With r²SCAN, we obtain for ordered Mg0.5Zn0.5O [P-6m2] an a-axis lattice constant of 3.472 Å, a c of 4.276 Å, a calculated density of 4.527 g/cc, an average nearest-neighbor distance of 2.004 Å, a smallest first-neighbour distance of magnesium of 2.004 Å and a maximum first-shell Mg–neighbour separation r_max of 2.138 Å.
Calculations on Ir3Au [R-3m] with r²SCAN yield an a-axis lattice constant of 2.757 Å, a c of 27.28 Å, a calculated density of 21.46 g/cc, an average nearest-neighbor distance of 2.697 Å, a smallest first-neighbour distance of iridium of 2.677 Å and a maximum first-shell Ir–neighbour separation r_max of 2.874 Å.